r²SCAN+rVV10 gives a surface Ir atom (bonded to 9 Ir, and to W of the adsorbate; 0.1 Å above the adsorbate-free surface's top heavy atom) beside intact adsorbed W(NtBu)2(NMe2)2 on Ir(111) (clean surface) (coverage 0.63 per nm²) a shortest Ir–Ir bond length of 2.66 angstrom, a max. Ir-Ir bond distance of 2.90 angstrom and an interatomic distance of the Ir-W bond (substrate to adsorbate) of 2.61 angstrom.